Simulation summary

When CuAlCr4Te8 in F-43m is calculated with r2SCAN+rVV10, the elastic constant C11 is 94.0 GPa, the elastic constant C12 is 45.7 GPa and the elastic constant C44 is 33.3 GPa.

When tetragonal IrAl4Ge in I41/amd, no. 141 is calculated with r²SCAN, the elastic constant C11 is 159 GPa, the elastic constant C12 is 84.8 GPa, the elastic constant C13 is 79.2 GPa, the elastic constant C33 is 190 GPa, the elastic constant C44 is 67.1 GPa and the elastic constant C66 is 73.1 GPa.

When orthorhombic Zr2NbC3 in Pnma, no. 62 is calculated with r²SCAN, the elastic constant C44 is 180 GPa, the elastic constant C55 is 212 GPa and the elastic constant C66 is 180 GPa.

When Cu4As in I4/m is calculated with r²SCAN, the elastic constant C11 is 183 GPa, the elastic constant C12 is 110 GPa, the elastic constant C13 is 117 GPa, the elastic constant C33 is 179 GPa, the elastic constant C44 is 50.1 GPa and the elastic constant C66 is 24.8 GPa.